the (10-10) Zr5Sn3C surface in P63/mcm, hexagonal was studied in r²SCAN, where its adsorption energy of whole H2 in r2SCAN equals -0.24 eV.
the (101) Sc5O7 surface in C2/m, monoclinic was studied in r²SCAN, where its adsorption energy of whole H2 in r2SCAN equals -0.18 eV.
Within r²SCAN, the (101) Zn2GeTe4 surface in I-42m, tetragonal is found to have an adsorption energy of whole H2 in r2SCAN of -0.06 eV.
the (10-10) GaTi4N3 surface in P63/mmc, hexagonal was studied in r²SCAN, where its adsorption energy of whole H2 in r2SCAN equals -0.24 eV.
Within r²SCAN, the (001) BiSc2O2 surface in I4/mmm, tetragonal is found to have an adsorption energy of whole H2 in r2SCAN of -0.09 eV.
Within r²SCAN, the (001) AgCr5S8 surface in P21/m, monoclinic is found to have an adsorption energy of whole H2 in r2SCAN of -0.29 eV.
the (112) YNiO3 surface in Pnma, orthorhombic was studied in r²SCAN, where its adsorption energy of whole H2 in r2SCAN equals -0.16 eV.
Within r²SCAN, the (011) surface of Rb4In2S5 in P-1 is found to have an adsorption energy of whole H2 in r2SCAN of -0.08 eV.